DFT results

tetragonal Cl₂Cs₂I₂Sr (I4/mmm, no. 139) by r2SCAN+rVV10 -> m_e* (DOS) 0.35 m_0, effective density of states in the conduction band at 300 K 5.2e+18 cm⁻³, splitting between the lowest and second-lowest conduction bands 0.26 eV, effective hole mass 3.1 m_0, hole density-of-states effective mass 5.7 m_0, N_v at 300 K 3.4e+20 cm⁻³
cinnabar (HgS) by r2SCAN+rVV10 -> m_e* (DOS) 0.59 m_0, effective density of states in the conduction band at 300 K 1.1e+19 cm⁻³, splitting between the lowest and second-lowest conduction bands 1.89 eV, effective hole mass 1.7 m_0, hole density-of-states effective mass 4.5 m_0, N_v at 300 K 2.4e+20 cm⁻³
monoclinic H₂O₄TbTm (Pm, no. 6) by r2SCAN -> m_e* (DOS) 0.47 m_0, effective density of states in the conduction band at 300 K 8.1e+18 cm⁻³, splitting between the lowest and second-lowest conduction bands 0.58 eV, effective hole mass 1.6 m_0, hole density-of-states effective mass 2.3 m_0, N_v at 300 K 9e+19 cm⁻³
tetragonal CoCu₂GeSe₄ (I4̄2m, no. 121) by r2SCAN -> m_e* (DOS) 3.9 m_0, effective density of states in the conduction band at 300 K 2e+20 cm⁻³, E(next same-spin CB) − E(lowest CB) 0.20 eV, effective hole mass 1.0 m_0, hole density-of-states effective mass 3.1 m_0, N_v at 300 K 1.4e+20 cm⁻³
tetragonal AlINiO₆ (P4₂nm, no. 102) by r2SCAN -> m_e* (DOS) 0.44 m_0, effective density of states in the conduction band at 300 K 7.2e+18 cm⁻³, E(next same-spin CB) − E(lowest CB) 0.97 eV, effective hole mass 21 m_0, hole density-of-states effective mass 16 m_0, N_v at 300 K 1.6e+21 cm⁻³
KNiRuBr6 (P312) by r2SCAN+U+rVV10 -> m_e* (DOS) 9.8 m_0, effective density of states in the conduction band at 300 K 7.6e+20 cm⁻³, E(next same-spin CB) − E(lowest CB) 1.08 eV, effective hole mass 9.1 m_0, hole density-of-states effective mass 7.2 m_0, N_v at 300 K 4.9e+20 cm⁻³
rhombohedral Ac₃Cs₄NdS₈ (R3̄m, no. 166) by r2SCAN+rVV10 -> m_e* (DOS) 0.85 m_0, effective density of states in the conduction band at 300 K 2e+19 cm⁻³, splitting between the lowest and second-lowest conduction bands 0.02 eV, effective hole mass 1.9 m_0, hole density-of-states effective mass 6.2 m_0, N_v at 300 K 3.9e+20 cm⁻³
rhombohedral Ag₃Bi₂Cs₂Rb (R3̄m, no. 166) by r2SCAN+rVV10 -> m_e* (DOS) 0.47 m_0, effective density of states in the conduction band at 300 K 8e+18 cm⁻³, splitting between the lowest and second-lowest conduction bands 0.46 eV, effective hole mass 0.89 m_0, hole density-of-states effective mass 3.5 m_0, N_v at 300 K 1.7e+20 cm⁻³
monoclinic B₂BaS₄ (P2₁/c, no. 14) by r2SCAN -> m_e* (DOS) 1.1 m_0, effective density of states in the conduction band at 300 K 3e+19 cm⁻³, splitting between the lowest and second-lowest conduction bands 0.02 eV, effective hole mass 1.8 m_0, hole density-of-states effective mass 3.2 m_0, N_v at 300 K 1.4e+20 cm⁻³
triclinic Ag₂CuN₄O₁₂ (P1̄, no. 2) by r2SCAN -> m_e* (DOS) 12 m_0, effective density of states in the conduction band at 300 K 1.1e+21 cm⁻³, E(next same-spin CB) − E(lowest CB) 0.00 eV, energy offset to the CBM of the other spin channel 1.54 eV, effective hole mass 4.5 m_0, hole density-of-states effective mass 3.8 m_0
Rb2PtCl4F2 (I4/mmm) by r2SCAN+rVV10 -> m_e* (DOS) 2.1 m_0, effective density of states in the conduction band at 300 K 7.5e+19 cm⁻³, splitting between the lowest and second-lowest conduction bands 1.00 eV, effective hole mass 2.9 m_0, hole density-of-states effective mass 6.5 m_0, N_v at 300 K 4.1e+20 cm⁻³
monoclinic LiO₅PuSr (C2/c, no. 15) by r2SCAN -> m_e* (DOS) 7.0 m_0, effective density of states in the conduction band at 300 K 4.6e+20 cm⁻³, E(next same-spin CB) − E(lowest CB) 0.04 eV, effective hole mass 3.1 m_0, hole density-of-states effective mass 3.7 m_0, N_v at 300 K 1.8e+20 cm⁻³
monoclinic CaFe₅O₇ (P2₁/m, no. 11) by r2SCAN+U -> m_e* (DOS) 6.8 m_0, effective density of states in the conduction band at 300 K 4.5e+20 cm⁻³, E(next same-spin CB) − E(lowest CB) 0.20 eV, effective hole mass 6.7 m_0, hole density-of-states effective mass 15 m_0, N_v at 300 K 1.5e+21 cm⁻³
PbAc2NiO6 (C2/m) by r2SCAN+U -> m_e* (DOS) 0.43 m_0, effective density of states in the conduction band at 300 K 7.1e+18 cm⁻³, E(next same-spin CB) − E(lowest CB) 1.10 eV, effective hole mass 0.96 m_0, hole density-of-states effective mass 2.1 m_0, N_v at 300 K 7.7e+19 cm⁻³
monoclinic C₃H₇NO₂S (P2₁/c, no. 14) by r2SCAN+rVV10 -> m_e* (DOS) 4.9 m_0, effective density of states in the conduction band at 300 K 2.7e+20 cm⁻³, splitting between the lowest and second-lowest conduction bands 0.00 eV, effective hole mass 10 m_0, hole density-of-states effective mass 13 m_0, N_v at 300 K 1.2e+21 cm⁻³
cubic AcO₆PuRb₂ (Fm3̄m, no. 225) by r2SCAN -> m_e* (DOS) 25 m_0, effective density of states in the conduction band at 300 K 3.1e+21 cm⁻³, E(next same-spin CB) − E(lowest CB) 0.00 eV, effective hole mass 1.5 m_0, hole density-of-states effective mass 3.1 m_0, N_v at 300 K 1.4e+20 cm⁻³
Rb2CrSnF6 (C2/m) by r2SCAN+U -> m_e* (DOS) 4.6 m_0, effective density of states in the conduction band at 300 K 2.5e+20 cm⁻³, E(next same-spin CB) − E(lowest CB) 0.37 eV, effective hole mass 5.3 m_0, hole density-of-states effective mass 6.0 m_0, N_v at 300 K 3.7e+20 cm⁻³
trigonal CaCl₆MnTl (P3̄, no. 147) by r2SCAN+U+rVV10 -> m_e* (DOS) 2.6 m_0, effective density of states in the conduction band at 300 K 1.1e+20 cm⁻³, E(next same-spin CB) − E(lowest CB) 3.43 eV, effective hole mass 3.9 m_0, hole density-of-states effective mass 9.7 m_0, N_v at 300 K 7.5e+20 cm⁻³
rhombohedral GaPo₂Y (R3̄m, no. 166) by r2SCAN+rVV10 -> m_e* (DOS) 1.5 m_0, effective density of states in the conduction band at 300 K 4.5e+19 cm⁻³, splitting between the lowest and second-lowest conduction bands 0.86 eV, effective hole mass 0.15 m_0, hole density-of-states effective mass 0.14 m_0, N_v at 300 K 1.4e+18 cm⁻³
monoclinic C₁₂H₁₂B₂F₄N₄O (P2₁, no. 4) by r2SCAN+rVV10 -> m_e* (DOS) 8.2 m_0, effective density of states in the conduction band at 300 K 5.9e+20 cm⁻³, splitting between the lowest and second-lowest conduction bands 0.01 eV, effective hole mass 6.6 m_0, hole density-of-states effective mass 7.6 m_0, N_v at 300 K 5.3e+20 cm⁻³
cubic BiLi₃ (Fm3̄m, no. 225) by r2SCAN -> m_e* (DOS) 0.76 m_0, effective density of states in the conduction band at 300 K 1.7e+19 cm⁻³, splitting between the lowest and second-lowest conduction bands 2.46 eV, effective hole mass 0.29 m_0, hole density-of-states effective mass 2.5 m_0, N_v at 300 K 9.6e+19 cm⁻³
monoclinic C₆H₄BrNO (P2₁/c, no. 14) by r2SCAN+rVV10 -> m_e* (DOS) 9.5 m_0, effective density of states in the conduction band at 300 K 7.3e+20 cm⁻³, splitting between the lowest and second-lowest conduction bands 0.00 eV, effective hole mass 18 m_0, hole density-of-states effective mass 19 m_0, N_v at 300 K 2.1e+21 cm⁻³
monoclinic Ca₂HfO₆Sn (P2₁/c, no. 14) by r2SCAN -> m_e* (DOS) 0.76 m_0, effective density of states in the conduction band at 300 K 1.7e+19 cm⁻³, splitting between the lowest and second-lowest conduction bands 0.04 eV, effective hole mass 4.1 m_0, hole density-of-states effective mass 11 m_0, N_v at 300 K 9.1e+20 cm⁻³
tetragonal Ca₃Cl₄EuF₄ (P4mm, no. 99) by r2SCAN -> m_e* (DOS) 0.58 m_0, effective density of states in the conduction band at 300 K 1.1e+19 cm⁻³, E(next same-spin CB) − E(lowest CB) 0.41 eV, energy offset to the CBM of the other spin channel 0.18 eV, hole density-of-states effective mass 23 m_0, N_v at 300 K 2.7e+21 cm⁻³
monoclinic Cs₂O₇Rb₂V₂ (C2/m, no. 12) by r2SCAN -> m_e* (DOS) 4.1 m_0, effective density of states in the conduction band at 300 K 2.1e+20 cm⁻³, splitting between the lowest and second-lowest conduction bands 0.01 eV, effective hole mass 14 m_0, hole density-of-states effective mass 13 m_0, N_v at 300 K 1.2e+21 cm⁻³
orthorhombic AcBrTe (Pnma, no. 62) by r2SCAN+rVV10 -> m_e* (DOS) 0.45 m_0, effective density of states in the conduction band at 300 K 7.6e+18 cm⁻³, splitting between the lowest and second-lowest conduction bands 0.92 eV, effective hole mass 0.75 m_0, hole density-of-states effective mass 0.92 m_0, N_v at 300 K 2.2e+19 cm⁻³
monoclinic CeCsNaS₃ (P2₁/m, no. 11) by r2SCAN+rVV10 -> m_e* (DOS) 27 m_0, effective density of states in the conduction band at 300 K 3.5e+21 cm⁻³, splitting between the lowest and second-lowest conduction bands 0.00 eV, effective hole mass 4.0 m_0, hole density-of-states effective mass 3.5 m_0, N_v at 300 K 1.6e+20 cm⁻³
monoclinic C₃₂H₃₂N₂O₄Zn (C2, no. 5) by r2SCAN+rVV10 -> m_e* (DOS) 9.1 m_0, effective density of states in the conduction band at 300 K 6.9e+20 cm⁻³, splitting between the lowest and second-lowest conduction bands 0.07 eV, effective hole mass 14 m_0, hole density-of-states effective mass 9.4 m_0, N_v at 300 K 7.2e+20 cm⁻³
C10H8N14O10 (P-1) by r2SCAN+rVV10 -> m_e* (DOS) 13 m_0, effective density of states in the conduction band at 300 K 1.1e+21 cm⁻³, splitting between the lowest and second-lowest conduction bands 0.02 eV, effective hole mass 2.3 m_0, hole density-of-states effective mass 2.6 m_0, N_v at 300 K 1e+20 cm⁻³
SrIrF6 (Fm-3m) by r2SCAN -> m_e* (DOS) 6.6 m_0, effective density of states in the conduction band at 300 K 4.2e+20 cm⁻³, E(next same-spin CB) − E(lowest CB) 2.85 eV, energy offset to the CBM of the other spin channel 2.67 eV, effective hole mass 9.9 m_0, hole density-of-states effective mass 14 m_0
monoclinic AcF₈InNa₂ (P2/m, no. 10) by r2SCAN -> m_e* (DOS) 0.65 m_0, effective density of states in the conduction band at 300 K 1.3e+19 cm⁻³, splitting between the lowest and second-lowest conduction bands 2.37 eV, effective hole mass 5.8 m_0, hole density-of-states effective mass 9.4 m_0, N_v at 300 K 7.2e+20 cm⁻³
monoclinic CsFeGdO₃ (P2₁/m, no. 11) by r2SCAN+U -> m_e* (DOS) 1.5 m_0, effective density of states in the conduction band at 300 K 4.4e+19 cm⁻³, E(next same-spin CB) − E(lowest CB) 0.01 eV, effective hole mass 4.3 m_0, hole density-of-states effective mass 6.2 m_0, N_v at 300 K 3.9e+20 cm⁻³